Calculated properties

| formula | space group | system | theory | remark | result |
|---|---|---|---|---|---|
| Cu3S2Se2V | Cmm2 | (010)-plane biaxial strain: -2.4% | PBE | - | hole mass (harmonic mean over directions) 0.616 m_e; energy relative to the unstrained cell 6.426 meV/atom; mean in-plane stress, positive in tension -1.976 GPa |
| In2N5Sc2Y | Cm | (001)-plane biaxial strain: -1% | PBE | - | hole mass (harmonic mean over directions) 0.486 m_e; energy relative to the unstrained cell 2.931 meV/atom; mean in-plane stress, positive in tension -3.520 GPa |
| antifluorite Li2Te | Fm-3m | - | PBEsol | - | hole mass (harmonic mean over directions) 0.449 m_e |
| TiSiO4 (titanium orthosilicate) | P-6m2 | - | TASK | doubtful | hole mass (harmonic mean over directions) 1.588 m_e |